Calculated properties

With r2SCAN, we obtain for cubic Cr2Ir [Fd-3m] a CIE L* of 85, an a* value of -2, a CIELAB b* (+ yellow, − blue) of -1 and a chroma (C*ab) of 2.
Calculations on monoclinic AgAlGa [C2/m] with r2SCAN yield a CIE L* of 89, an a* value of 0.00, a CIELAB b* (+ yellow, − blue) of -3 and a chroma (C*ab) of 3.
With r2SCAN, we obtain for tetragonal AcOPRh [P4/nmm] a CIE L* of 67, an a* value of -8, a CIELAB b* (+ yellow, − blue) of 7 and a chroma (C*ab) of 11.
Calculations on monoclinic Au6Ba2BiPt [C2/m] with r2SCAN yield a CIE L* of 80, an a* value of 0.00, a CIELAB b* (+ yellow, − blue) of 6 and a chroma (C*ab) of 6.